Computed values

Formula & Space group & System & Method & Remark & Result \\
\hline
the first transition state in the aqueous cleavage of the Si-N bond of Si(NHSiH3)(NH2)2-NH2 (a cluster model of silicon nitride) by acid hydrolysis with H3O⁺ & - & 3 further explicit waters, etchant at 1 mol/L, associative path; at this point: Si-O forms & ωB97M-V/SMD//B3LYP-D4 & - & Si-N Wiberg bond order (bond to the leaving group) 0.50; intrinsic atomic orbital charge on the central Si 1.74 e; intrinsic atomic orbital charge on the leaving N -0.77 e; Si-O Wiberg bond order (forming bond) 0.16 \\
hydrogenated amorphous silicon carbon nitride (SiCN:H) with 39 at.% H (model composition Si$_{36}$N$_{22}$C$_{28}$H$_{54}$) & - & one He atom, most favorable site in one cell, center to nearest glass atom 2.29 Å before insertion, shortest contact after insertion 2.30 Å for He–H & r2SCAN+rVV10 & not checked against measurements; the glass is a bond-switching model & solution energy (from the free gas, negative if bound) -0.03 eV; zero-point correction to the solution energy 0.02 eV \\
7-layer stack of H-MoTe2 in AbA BcB CaC AbA BcB CaC AbA stacking & - & anion positions in capital letters, lowest atomic plane first & DFT-LDA & not checked against measurements & mean electrostatic potential at layer 2's atoms minus layer 1's (from the bottom) -54.8 mV; mean electrostatic potential at layer 3's atoms minus layer 2's (from the bottom) -69.8 mV; mean electrostatic potential at layer 4's atoms minus layer 3's (from the bottom) -69.6 mV; mean electrostatic potential at layer 5's atoms minus layer 4's (from the bottom) -69.5 mV; mean electrostatic potential at layer 6's atoms minus layer 5's (from the bottom) -69.5 mV; mean electrostatic potential at layer 7's atoms minus layer 6's (from the bottom) -79.8 mV \\
amorphous Ga-Zn oxide (Ga:Zn = 1:1) & - & Zn atom (neighbours O at 1.94, 1.95 and 1.96 Å; nearest metal Ga at 2.71 Å; 2.39 Å from the defect) at an O vacancy holding two H (charge +1; as H2; the missing O was bonded to 2 Ga and 2 Zn; nearest metals Ga at 1.9 Å, Zn at 2.4 Å, Zn at 3.0 Å, Zn at 3.0 Å and Ga at 3.1 Å) & LAK on r2SCAN geometries & not checked against measurements; a learned potential made the glass; the isotropic part lacks core polarization; this form is never the stable one in HSE06 & isotropic ⁶⁷Zn hyperfine coupling 113 MHz; principal ⁶⁷Zn hyperfine value (smallest in size) 105 MHz; principal ⁶⁷Zn hyperfine value (middle in size) 107 MHz; principal ⁶⁷Zn hyperfine value (largest in size) 126 MHz \\
GaMe3 adsorbed on fluorinated wurtzite ZnO(10-10), with 11.9 F per nm² & - & associative (non-dissociative) adsorption at 0.75 nm⁻² & r2SCAN+rVV10 & partly dissociated, with a bond stretched by over 18%; the surface is metastable, as it has a lower form; at best metastable, as a reacted form is lower in r2SCAN+rVV10; a bond of the surface opens & shortest bond from adsorbate C to surface Zn 1.99 Å; shortest bond from adsorbate Ga to surface F 1.97 Å; largest change in Ga-C bond length on adsorption 0.415 Å; largest change in C-H bond length on adsorption 0.011 Å \\
orthorhombic Al-Ni compound Al$_3$Ni & Pnma & point defect v$_\text{Ni}$ & r²SCAN & - & relaxation volume (192-site supercell) -4.0 Å³; distance from the vacant site to the nearest Al atom 2.33 Å \\
the aqueous cleavage of the Si-Si bond of Si(OH)2-Si on an edge of a ten-atom cage cut from silicon and capped with H, as on a (100) face (a cluster model of silicon) by F⁻ & - & 3 further explicit waters, etchant at 1 mol/L, associative path & ωB97M-V/SMD//B3LYP-D4 & this method missed its lab check & gas-phase electronic part of the Gibbs energy barrier at 25 °C -151.5 kJ/mol; continuum solvation part of the Gibbs energy barrier at 25 °C 109.6 kJ/mol; zero-point part of the Gibbs energy barrier at 25 °C 13.8 kJ/mol; thermal enthalpy part of the Gibbs energy barrier at 25 °C -3.4 kJ/mol; entropic (-TΔS) part of the Gibbs energy barrier at 25 °C 64.7 kJ/mol \\
O adatom on bare TiN(100) & - & - & transition-state theory on RPBE & the same calculation in r2SCAN+rVV10 missed its lab check on barriers; the program warned about an electronic state; the prefactor is assumed, and may be tenfold off & rate per path of hopping in the easiest direction (25 °C) 4.5e-06 s⁻¹; rate per path of hopping in the easiest direction (100 °C) 0.025 s⁻¹; rate per path of hopping in the easiest direction (250 °C) 500 s⁻¹; rate per path of hopping in the easiest direction (400 °C) 130000 s⁻¹ \\
glassy In$_2$O$_3$ & - & O atom (bonded to 3 In at 2.04 to 2.18 Å), pristine, quenched model 1 & HSE06 on r2SCAN geometries & such values missed their lab check; a learned potential made the glass & quadrupole coupling C_Q of ¹⁷O 3.70 MHz \\
pristine W(110) & - & reaction Ru(dmbd)(CO)3 → C9H9O3Ru* + H* (by C-H scission; Ru(dmbd)(CO)3 = tricarbonyl(2,3-dimethylbutadiene)ruthenium), supercell area of 1.13 nm² & RPBE//r2SCAN+rVV10 & r2SCAN+rVV10 missed its lab check on barriers & activation barrier (from the adsorbed state) 0.96 eV; transition-state energy (relative to the separated reactants) -1.46 eV \\
monoclinic hafnium oxide & P2$_1$/c & Al$_\text{Hf}$-H$_\text{i}$ associate, net spin moment: 1 μB for charge -1, 0 μB for charge -2, metastable defect configuration for charge -1 & HISS & one charge is never the lowest (negative U); it has rearranged away from the named sites; one vibration describes it poorly; such values missed their lab check & Huang Rhys factor (charge -1, from the geometry of charge -2) 54; effective phonon energy (charge -1, along the -1/-2 configuration coordinate) 31 meV; Huang Rhys factor (charge -2, from the geometry of charge -1) 47; effective phonon energy (charge -2, along the -1/-2 configuration coordinate) 42 meV; emission width at 0 K (electron capture at charge -1) 0.60 eV \\
Si–O bond cleavage in Si(OSiH$_3$)$_2$(OH)-OSiH$_3$ (SiO$_2$ cluster model) by HF with HCl in aqueous solution & - & 3 additional explicit water molecules, 1 M preassociated etchant, alternative associative pathway, not the lowest path found & r2SCAN-D4/SMD//B3LYP-D4 & this method missed its lab check; a structure keeps a stray imaginary mode & Gibbs energy barrier at 25 °C (largest rise from the reactants or any minimum reached first) 61.9 kJ/mol \\
cubic carbon (C) & Fd$\bar{3}$m & point defect Hf$_\text{i}$, lowest-energy state along the hop path & GGA-PBEsol & a rival form or path lies close; the same calculation in r2SCAN missed its lab check & relaxation volume (charge 0) 25.9 Å³ \\
Si–O bond cleavage in SiF$_3$-OSiH$_3$ (SiO$_2$ cluster model) by HF with HCl in aqueous solution & - & 3 additional explicit water molecules, 1 M preassociated etchant, associative pathway & LC-ωPBE-D3(BJ)/SMD//B3LYP-D4 & this method missed its lab check & Gibbs energy of the product complex relative to the separated reactants (25 °C) 28.3 kJ/mol \\
adsorbed COOH on Co/Si-terminated CoSi$_2$(110) & - & - & RPBE//rev-vdW-DF2 & the same calculation in rev-vdW-DF2 missed its lab check & formation energy (against H2O(g), CH4(g) and H2(g)) 1.89 eV \\
gaseous AlCl2(OH2) & - & name: aquadichloroaluminium & binary-encounter-Bethe (BEB) theory on Hartree-Fock orbitals with an ωB97M-V threshold & not checked against measurements & total electron-impact ionization cross section at 8 eV 0.0711 Å²; total electron-impact ionization cross section at 10 eV 0.473 Å²; total electron-impact ionization cross section at 12 eV 0.817 Å²; total electron-impact ionization cross section at 15 eV 2.31 Å²; total electron-impact ionization cross section at 20 eV 5.02 Å²; total electron-impact ionization cross section at 30 eV 8.49 Å² \\
orthorhombic titanium disilicide (TiSi$_2$) & Fddd & N bound to the Si vacancy, N coordinated by 1 Si and 3 Ti & RPBE on rescaled r2SCAN geometries & not checked against measurements & binding energy of interstitial N to the vacancy (positive if they attract, without zero-point energy) 1.12 eV; binding energy of interstitial N to the vacancy (positive if they attract, with zero-point energy from r2SCAN) 1.14 eV \\
elementary step Mo(CH$_2$CHCH$_2$)(CH$_2$CHCH)* + * → Mo(CH$_2$CHCH$_2$)* + CH$_2$CHCH* on Mo(110) & - & - & harmonic transition-state theory on optB88-vdW//rev-vdW-DF2 & the same calculation in rev-vdW-DF2 missed its lab check on barriers; the barrier may be too low, as DFT didn't follow the whole path & log10 of the forward rate constant in s⁻¹ (200 °C) 3.7; log10 of the forward rate constant in s⁻¹ (300 °C) 5.3; log10 of the forward rate constant in s⁻¹ (400 °C) 6.4; log10 of the backward rate constant in s⁻¹ (300 °C, per site at unit coverages) 5.3 \\
m-zirconia & - & O$_\text{i}$-O$_\text{i}$ associate, charge +1, spin 1/2, about C1 symmetry, nucleus: O with 1 O at 1.45 Å and 3 Zr at 2.19 to 2.30 Å, part of the defect, 4.73 Å from the atom with the most spin & DD-PBE0 on HSE06 geometries & - & isotropic ¹⁷O hyperfine coupling a 0.07 MHz; axial ¹⁷O hyperfine coupling b (A∥ = a + 2b) -0.07 MHz; quadrupole coupling eQVzz/h of ¹⁷O -17.6 MHz; net spin on the atom (in its Voronoi cell) 0.000 electrons \\
atomic O adsorbed on bare anatase TiO2(001) & - & adsorbate surface density 0.78 × 10¹⁸ m⁻² & r2SCAN+rVV10 & not checked against measurements; the real surface's reconstruction is left out; a bond of the surface opens & adsorption energy (negative if bound) -2.98 eV; adsorption energy (against half a free O2 molecule) -0.15 eV \\
amorphous Ta45Al30C25 & - & melt-quenched, atoms at rest & PBEsol + Kubo-Greenwood & the same calculation in r2SCAN missed its lab check on glasses; some light atoms bonded to each other; a learned potential made the glass & residual resistivity 200 μΩ cm \\
adsorbate-free β-Si$_3$N$_4$(0001) & - & C atom (bonded to 3 H and Si; one of 3 alike) of intact adsorbed SiMe3(NMe2), adsorbed at a surface density of 0.67 × 10¹⁴ per cm² & HSE06 ΔSCF on r2SCAN+rVV10 geometries & not checked against measurements; the surface is metastable, as it has a lower form; at best metastable, as a reacted form is lower & core-level C 1s binding-energy shift (relative to C bonded to 3 H and Si in gaseous SiMe3(NMe2)) 0.51 eV \\
extra Li atom in densified amorphous SiO$_2$ & - & in the +1 charge state, mean over the most stable site of each cell & r²SCAN & this method missed its lab check; the glass is a bond-switching model & distance from Li to its nearest atom 1.93 Å \\
amorphous ternary oxide containing indium and zinc in a mole ratio of 1 to 1 & - & O atom (bonded to 1 In and 3 Zn; 3.78 Å from the defect) at an O vacancy holding two H (charge +2; as one H on metal and a hydroxyl; the missing O was bonded to 4 In; nearest metals In at 1.9 Å, In at 2.2 Å, In at 2.3 Å, In at 2.3 Å and Zn at 3.5 Å) & r²SCAN & such values missed their lab check; a learned potential made the glass & quadrupole coupling C_Q of ¹⁷O 3.42 MHz; field-gradient asymmetry η 0.66 \\